compound & symmetry & theory & result \\
\hline
HfCo$_2$Si$_2$ & I4/mmm, No. 139 & r2SCAN & unscreened plasma energy of the conduction electrons 4.52 eV; minimum unscreened plasma energy over polarizations 3.77 eV; lowest plasmon excitation energy 20.20 eV; total solar absorptance of an opaque surface 45 %; light transmittance τ$_v$ of a 10 nm layer 30 %; width of the photon-energy range with hyperbolic dispersion 0.00 eV \\
RhAuAl$_2$ & P4/mmm, No. 123 & r2SCAN & unscreened plasma energy of the conduction electrons 6.92 eV; minimum unscreened plasma energy over polarizations 6.53 eV; lowest plasmon excitation energy 17.63 eV; LSPR quality factor −ε′/ε″ (λ = 633 nm) 0.43; total solar absorptance of an opaque surface 32 %; light transmittance τ$_v$ of a 10 nm layer 35 % \\
Pt$_5$AlGe & P4/mmm, No. 123 & r2SCAN & unscreened plasma energy of the conduction electrons 4.35 eV; minimum unscreened plasma energy over polarizations 4.25 eV; LSPR quality factor −ε′/ε″ (λ = 633 nm) 0.13; total solar absorptance of an opaque surface 39 %; light transmittance τ$_v$ of a 10 nm layer 14 %; average interband dielectric loss factor ε″ over the 800–2500 nm band 27 \\
Sc2MgZn3 & P-3m1 & r2SCAN & unscreened plasma energy of the conduction electrons 4.77 eV; minimum unscreened plasma energy over polarizations 4.61 eV; lowest plasmon excitation energy 13.59 eV; total solar absorptance of an opaque surface 43 %; light transmittance τ$_v$ of a 10 nm layer 31 %; width of the photon-energy range with hyperbolic dispersion 0.00 eV \\
Sc$_5$NiAu$_4$ & P4/mmm, No. 123 & r2SCAN & unscreened plasma energy of the conduction electrons 5.45 eV; minimum unscreened plasma energy over polarizations 4.78 eV; lowest plasmon excitation energy 12.07 eV; LSPR quality factor −ε′/ε″ (λ = 633 nm) 0.37; total solar absorptance of an opaque surface 40 %; light transmittance τ$_v$ of a 10 nm layer 56 % \\
Sc$_2$VFe$_3$ & P6$_3$/mmc, No. 194 & r2SCAN & unscreened plasma energy of the conduction electrons 2.95 eV; minimum unscreened plasma energy over polarizations 2.66 eV; lowest plasmon excitation energy 15.25 eV; LSPR quality factor −ε′/ε″ (λ = 633 nm) 0.00; total solar absorptance of an opaque surface 42 %; light transmittance τ$_v$ of a 10 nm layer 23 % \\
Nb$_3$CuC & Cmcm, No. 63 & r2SCAN & unscreened plasma energy of the conduction electrons 3.17 eV; minimum unscreened plasma energy over polarizations 2.27 eV; lowest plasmon excitation energy 19.79 eV; total solar absorptance of an opaque surface 43 %; light transmittance τ$_v$ of a 10 nm layer 21 %; width of the photon-energy range with hyperbolic dispersion 0.00 eV \\
Sr$_2$Pd$_6$As$_5$ & I4/mmm, No. 139 & r2SCAN & unscreened plasma energy of the conduction electrons 4.29 eV; minimum unscreened plasma energy over polarizations 3.69 eV; lowest plasmon excitation energy 14.16 eV; LSPR quality factor −ε′/ε″ (λ = 633 nm) 0.19; total solar absorptance of an opaque surface 45 %; light transmittance τ$_v$ of a 10 nm layer 41 % \\
LaYRu & P2$_1$/c, No. 14 & r2SCAN & unscreened plasma energy of the conduction electrons 1.74 eV; minimum unscreened plasma energy over polarizations 1.57 eV; lowest plasmon excitation energy 11.05 eV; total solar absorptance of an opaque surface 46 %; light transmittance τ$_v$ of a 10 nm layer 24 %; width of the photon-energy range with hyperbolic dispersion 0.00 eV \\
BaPtAuSb$_2$ & P2$_1$/m, No. 11 & r2SCAN+rVV10 & unscreened plasma energy of the conduction electrons 3.99 eV; minimum unscreened plasma energy over polarizations 2.88 eV; lowest plasmon excitation energy 12.17 eV; total solar absorptance of an opaque surface 45 %; light transmittance τ$_v$ of a 10 nm layer 34 %; width of the photon-energy range with hyperbolic dispersion 0.00 eV \\
La$_3$CS$_2$ & C2/c, No. 15 & r2SCAN & unscreened plasma energy of the conduction electrons 3.39 eV; minimum unscreened plasma energy over polarizations 3.25 eV; lowest plasmon excitation energy 11.99 eV; total solar absorptance of an opaque surface 67 %; light transmittance τ$_v$ of a 10 nm layer 60 %; width of the photon-energy range with hyperbolic dispersion 0.00 eV \\
LaIr$_2$P & Cmcm, No. 63 & r2SCAN & unscreened plasma energy of the conduction electrons 3.26 eV; minimum unscreened plasma energy over polarizations 2.53 eV; lowest plasmon excitation energy 15.64 eV; total solar absorptance of an opaque surface 50 %; light transmittance τ$_v$ of a 10 nm layer 23 %; width of the photon-energy range with hyperbolic dispersion 0.00 eV \\
SrGa$_2$Ge$_2$ & P-3m1, No. 164 & r2SCAN & unscreened plasma energy of the conduction electrons 2.52 eV; minimum unscreened plasma energy over polarizations 1.88 eV; lowest plasmon excitation energy 13.60 eV; total solar absorptance of an opaque surface 54 %; light transmittance τ$_v$ of a 10 nm layer 23 %; width of the photon-energy range with hyperbolic dispersion 0.00 eV \\
EuZrAs2 & R-3m & r2SCAN & unscreened plasma energy of the conduction electrons 1.95 eV; minimum unscreened plasma energy over polarizations 1.39 eV; lowest plasmon excitation energy 16.32 eV; total solar absorptance of an opaque surface 58 %; light transmittance τ$_v$ of a 10 nm layer 35 %; width of the photon-energy range with hyperbolic dispersion 0.00 eV \\
SrRh$_6$Sn$_3$Si & P-6m2, No. 187 & r2SCAN & unscreened plasma energy of the conduction electrons 3.19 eV; minimum unscreened plasma energy over polarizations 2.97 eV; lowest plasmon excitation energy 15.74 eV; LSPR quality factor −ε′/ε″ (λ = 633 nm) 0.06; total solar absorptance of an opaque surface 43 %; light transmittance τ$_v$ of a 10 nm layer 24 % \\
La$_2$TiRh$_3$P$_4$ & P-4m2, No. 115 & r2SCAN & unscreened plasma energy of the conduction electrons 2.85 eV; minimum unscreened plasma energy over polarizations 0.65 eV; lowest plasmon excitation energy 16.78 eV; total solar absorptance of an opaque surface 50 %; light transmittance τ$_v$ of a 10 nm layer 26 %; width of the photon-energy range with hyperbolic dispersion 0.00 eV \\